Calculated properties

W at the Zr position (W_Zr) in ZrN [I4/mmm] (-0.75% (001) epitaxial strain, dopant fraction 1/16) was studied in PBE, where its ΔE_sub equals 3.8 eV.

CaNi2Si [P63/mmc] was studied in PW91, where its density of electronic states g(E) within roughly 0.4 eV on either side of the Fermi level equals 0.544 states/eV per atom.

Within AM05, a neutral vacant Ga site (Va_Ga) in Hf6FeGa2 [P-62m] (27-atom supercell, elemental reference states) (remark: doubtful: it includes the strain energy of another functional's geometry) is found to have a formation energy of 3.4 eV.

Within PET-MAD-S 1.6 (machine-learned potential), Ge at the Si position (Ge_Si) in Ta2Si [I4/mcm] (on 1 of 8 sublattice sites) is found to have a ΔE_sub of 0.8 eV.

Within r2SCAN, the (100) surface plane of RuCoSi2 [P21] (9.2 Å slab) (remark: doubtful: it includes the strain energy of another functional's geometry) is found to have an E_surf of 2.7 J/m2.

A (11-20) film of ZrWC2 (about 9 Å thick (on the ordered crystal's own axes), with V for the outermost W) was studied in r2SCAN, where its density of electronic states g(E) within roughly 0.2 eV on either side of the Fermi level equals 0.261 states/eV per atom, its spin polarization near the Fermi level equals 25.68 % and its largest on-site spin moment equals 0.623 μ_B.

The (110) surface of MnNi2Al [Fm-3m] (8.1 Å film) was studied in PBEsol, where its work function φ equals 4.8 eV.

Within bond-order (force field), the (110) surface plane of zinc blende CdSe [F-43m] (6.6 Å slab) is found to have an E_surf of 0.7 J/m2.

Within optB88-vdW, the (100) surface plane of ε-HfH2 [I4/mmm] (8.7 Å slab) is found to have a density of electronic states g(E) within roughly 0.2 eV on either side of the Fermi level of 0.366 states/eV per atom.

Within LDA, a neutral vacant C site (Va_C) (site 1 of 2) in Si2CGe [R3m] (32-atom host supercell) (remark: doubtful: the average over energy may be far from the value at the Fermi level itself, and can even change the other way) is found to have a density of electronic states g(E) within roughly 0.4 eV on either side of the Fermi level of 0.156 states/eV per atom.

Neutral H in an interstitial position (H_i) in TiMoCo6 [P-6m2] (24-atom host supercell) was studied in AM05, where its density of electronic states g(E) within roughly 0.4 eV on either side of the Fermi level equals 1.065 states/eV per atom.

A 2D form of Sb2GaP2As [Cm] (2-layer) was studied in PBE+D3(BJ), where its mean distance to the closest neighbouring atom equals 2.481 Å, its distance between the outermost atomic planes equals 18.62 Å and its mean interlayer d-spacing equals 10.17 Å.

A neutral vacant O site (Va_O) (site 2 of 2) in Mg2SnGeO6 [R3] (40-atom host supercell) was studied in PBE, where its calculated largest Eg near the Fermi energy equals 1.981 eV and its calculated occupied-unoccupied gap equals 1.981 eV.

The (110) surface plane of VFeCoAl [F-43m] (5.9 Å slab) was studied in LDA, where its E_surf equals 2.7 J/m2.

Cu2Ti3CrS8 [R-3m] was studied in SevenNet-0 (machine-learned potential), where its formation energy per atom equals -1.1 eV/atom.

In the lab, undoped AlN (wurtzite, P63mc) shows a band gap of 6.23 eV (direct). Within PBE, neutral O in an interstitial position (O_i) in 2H-AlN (36-atom host supercell) is found to have a calculated largest Eg near the Fermi energy of 3.771 eV and a calculated occupied-unoccupied gap of 3.771 eV.